With r²SCAN on HSE06 geometries, we obtain for Li on Ga's site next to a vacancy of N in wurtzite GaN (P63mc) (charge 0, spin 1/2, about Cs symmetry, nucleus: N with 4 Ga at 1.91 to 1.98 Å, 1.91 Å from the atom with the most spin, mean of 2 alike) (remark: this charge is never the stable one) a ¹⁴N quadrupole coupling constant e²qQ/h of 0.54 MHz and a local spin population from Voronoi analysis of 0.043 electrons. Calculations on the reaction Rh(EtCp)(cod)* + O* → Rh(cyclo[C(CHCH3)CHCHCHCH])(cod)* + OH* on Rh(100) (cod: 1,5-cyclooctadiene) with r²SCAN+rVV10//rev-vdW-DF2 (remark: the same calculation in rev-vdW-DF2 missed its lab check; an adsorbed state has a lower form, perhaps behind a barrier) yield a barrier height from the separately adsorbed reactants of 0.78 eV.